Computed values

Ba2TiRuO6 [P4/mmm], -1.5% biaxial strain in the (001) plane, other dimensions held by PBEsol → mean nearest-neighbour distance 2.117 Å, shortest Ti–neighbor distance in the first coordination shell 1.952 Å, maximum first-shell bond length around titanium 1.971 Å
B2 AuMg [Pm-3m], +2.4% uniaxial strain along [001] by PBE → average DOS within approximately ±0.2 eV of the Fermi level 0.288 states/eV per atom, average Fermi velocity 13.37 10⁵ m/s, ΔE vs. the undeformed cell 1.531 meV atom⁻¹, stress along the uniaxial loading direction (positive for tension) 1.288 GPa
CaGa5 [F-43m] by r2SCAN → density of states at the Fermi level 0.569 states/eV per atom
ZrZn2In [P4/mmm] by PBE → average DOS within approximately ±0.2 eV of the Fermi level 0.343 states/eV per atom, average Fermi velocity 6.097 10⁵ m/s, VRH shear modulus G 56.17 GPa, Hill Young's modulus E_H 139.6 GPa, C11 157.6 GPa, C12 61.46 GPa
TiW [Cmmm] by PBEsol → mean atomic volume 15.6 A^3/atom
Nb2O5 [Cmmm], +1.6% uniaxial strain along [100], other dimensions held by SevenNet-0 (machine-learned potential) → ΔE vs. the undeformed cell 3.340 meV atom⁻¹, stress along the uniaxial loading direction (positive for tension) 4.578 GPa
GeO2 [Pccn] by r2SCAN → lattice parameter a 4.973 Å, lattice parameter b 8.776 Å, unit-cell parameter c 8.834 Å, theoretical density 3.605 g cm⁻³, mean nearest-neighbour distance 1.727 Å, minimum pair distance r_min around Ge sites 1.715 Å [measured: GeO2 (α, tetragonal, P42/mnm): density 6.239 g/cm³ (293 K)]
wurtzite MgTe, +2% biaxial strain in the (11-20) plane by WC → calculated electronic band gap 2.16 eV [measured: unstrained MgTe (β, wurtzite, P63mc): band gap 3.49 eV (direct)]